First-principles data

With r2SCAN + SOC + Boltzmann transport with a constant mean free path, we obtain for BiPd₃ (space group Pmma, No. 51) (crystal structure from r²SCAN, lattice constants ordered c < b < a) (remark: the same calculation in r2SCAN missed its lab check; a component's sign depends on the scattering that is assumed) a weak-field ordinary Hall coefficient at 295 K with the magnetic field along the a axis of -0.284 ×10⁻¹⁰ m³/C, a low-field ordinary Hall constant at 295 K for a field applied along the b direction (positive if hole-like) of -4.38 ×10⁻¹⁰ m³/C, a low-field ordinary Hall coefficient RH at 295 K for B ∥ c of -0.917 ×10⁻¹⁰ m³/C and a directionally averaged low-field Hall coefficient R0 at T = 295 K of -1.86 ×10⁻¹⁰ m³/C.
Calculations on D022 Ni₃V with PBEsol + Boltzmann transport with electron-phonon scattering (remark: the same calculation in r2SCAN missed its lab check on Hall coefficients for a constant mean free path) yield a weak-field ordinary Hall coefficient at 295 K with the magnetic field along the a axis of 1.89 ×10⁻¹⁰ m³/C, a low-field ordinary Hall coefficient RH at 295 K for B ∥ c of 2.46 ×10⁻¹⁰ m³/C, a directionally averaged low-field Hall coefficient R0 at T = 295 K of 2.08 ×10⁻¹⁰ m³/C and a phonon-limited μH at 295 K (from directional averages) of 15 cm²/Vs.
Calculations on C16 copper dialuminide (structure optimized with r2SCAN) with PBEsol + Boltzmann transport with a constant mean free path (remark: the same calculation in r2SCAN missed its lab check; a component's sign depends on the scattering that is assumed) yield a weak-field ordinary Hall coefficient at 295 K with the magnetic field along the a axis of 0.908 ×10⁻¹⁰ m³/C, a low-field ordinary Hall coefficient RH at 295 K for B ∥ c of 0.009 ×10⁻¹⁰ m³/C and a directionally averaged low-field Hall coefficient R0 at T = 295 K of 0.608 ×10⁻¹⁰ m³/C.
Calculations on Al₇Ca₃Cu₂ (space group R3̄m, No. 166) (structure optimized with r2SCAN) with r2SCAN + Boltzmann transport with a constant relaxation time (remark: this method missed its lab check on Hall coefficients for a constant mean free path) yield a weak-field ordinary Hall coefficient at 295 K with the magnetic field along the a axis of 0.570 ×10⁻¹⁰ m³/C, a low-field ordinary Hall coefficient RH at 295 K for B ∥ c of 2.41 ×10⁻¹⁰ m³/C and a directionally averaged low-field Hall coefficient R0 at T = 295 K of 1.18 ×10⁻¹⁰ m³/C.
With PBEsol + Boltzmann transport with a constant relaxation time, we obtain for In₂LaRh (space group Cmcm, No. 63) (r2SCAN cell and atomic positions, with b > c > a) (remark: the same calculation in r2SCAN missed its lab check on Hall coefficients for a constant mean free path) a weak-field ordinary Hall coefficient at 295 K with the magnetic field along the a axis of -0.593 ×10⁻¹⁰ m³/C, a low-field ordinary Hall constant at 295 K for a field applied along the b direction (positive if hole-like) of 6.92 ×10⁻¹⁰ m³/C, a low-field ordinary Hall coefficient RH at 295 K for B ∥ c of 2.40 ×10⁻¹⁰ m³/C and a directionally averaged low-field Hall coefficient R0 at T = 295 K of 2.91 ×10⁻¹⁰ m³/C.
Calculations on cubic perovskite NbO₃Sr (structure optimized with r2SCAN) with HSE06 + Boltzmann transport with a constant relaxation time (remark: the same calculation in r2SCAN missed its lab check on Hall coefficients for a constant mean free path) yield an ordinary Hall coefficient R0 in the weak-field limit at 295 K (negative for electron-like carriers) of -3.03 ×10⁻¹⁰ m³/C.
With PBEsol + Boltzmann transport with a constant mean free path, we obtain for LaPtSn (space group P-62m) (r2SCAN structure) (remark: the same calculation in r2SCAN missed its lab check; the mean Hall coefficient's sign depends on the scattering that is assumed; so anisotropic that a polycrystal's value can lie far from the mean) a weak-field ordinary Hall coefficient at 295 K with the magnetic field along the a axis of -1.05 ×10⁻¹⁰ m³/C, a low-field ordinary Hall coefficient RH at 295 K for B ∥ c of -20.7 ×10⁻¹⁰ m³/C and a directionally averaged low-field Hall coefficient R0 at T = 295 K of -7.59 ×10⁻¹⁰ m³/C.
Calculations on ThCr2Si2-type As₂LaPd₂ (structure optimized with r2SCAN) with LAK + Boltzmann transport with a constant mean free path (remark: the same calculation in r2SCAN missed its lab check) yield a weak-field ordinary Hall coefficient at 295 K with the magnetic field along the a axis of 4.02 ×10⁻¹⁰ m³/C, a low-field ordinary Hall coefficient RH at 295 K for B ∥ c of 2.26 ×10⁻¹⁰ m³/C and a directionally averaged low-field Hall coefficient R0 at T = 295 K of 3.43 ×10⁻¹⁰ m³/C.
With r2SCAN + Boltzmann transport with a constant relaxation time, we obtain for Li₇Pb₂ (space group P3̄m1, No. 164) (structure optimized with r2SCAN) (remark: this method missed its lab check on Hall coefficients for a constant mean free path; so anisotropic that a polycrystal's value can lie far from the mean) a weak-field ordinary Hall coefficient at 295 K with the magnetic field along the a axis of 8.14 ×10⁻¹⁰ m³/C, a low-field ordinary Hall coefficient RH at 295 K for B ∥ c of 9.60 ×10⁻¹⁰ m³/C and a directionally averaged low-field Hall coefficient R0 at T = 295 K of 8.63 ×10⁻¹⁰ m³/C.
With r2SCAN + Boltzmann transport with a constant relaxation time, we obtain for BPt₂ (space group P6₃/mmc, No. 194) (structure optimized with r2SCAN) (remark: this method missed its lab check on Hall coefficients for a constant mean free path; the lattice has imaginary phonons at 295 K in one or more functionals) a weak-field ordinary Hall coefficient at 295 K with the magnetic field along the a axis of 0.286 ×10⁻¹⁰ m³/C, a low-field ordinary Hall coefficient RH at 295 K for B ∥ c of 1.16 ×10⁻¹⁰ m³/C and a directionally averaged low-field Hall coefficient R0 at T = 295 K of 0.576 ×10⁻¹⁰ m³/C.
Calculations on PRhTa (space group Pnma, No. 62) (r2SCAN-optimized geometry with lattice parameters b < a < c) with r2SCAN + SOC + Boltzmann transport with a constant mean free path (remark: the same calculation in r2SCAN missed its lab check) yield a weak-field ordinary Hall coefficient at 295 K with the magnetic field along the a axis of 0.312 ×10⁻¹⁰ m³/C, a low-field ordinary Hall constant at 295 K for a field applied along the b direction (positive if hole-like) of -6.24 ×10⁻¹⁰ m³/C, a low-field ordinary Hall coefficient RH at 295 K for B ∥ c of -3.99 ×10⁻¹⁰ m³/C and a directionally averaged low-field Hall coefficient R0 at T = 295 K of -3.31 ×10⁻¹⁰ m³/C.
With r2SCAN + SOC + Boltzmann transport with a constant relaxation time, we obtain for hafnium indium carbide MAX phase (structure optimized with r2SCAN) (remark: the same calculation in r2SCAN missed its lab check on Hall coefficients for a constant mean free path; the mean Hall coefficient's sign depends on the scattering that is assumed; so anisotropic that a polycrystal's value can lie far from the mean) a weak-field ordinary Hall coefficient at 295 K with the magnetic field along the a axis of -2.84 ×10⁻¹⁰ m³/C, a low-field ordinary Hall coefficient RH at 295 K for B ∥ c of 1.85 ×10⁻¹⁰ m³/C and a directionally averaged low-field Hall coefficient R0 at T = 295 K of -1.28 ×10⁻¹⁰ m³/C.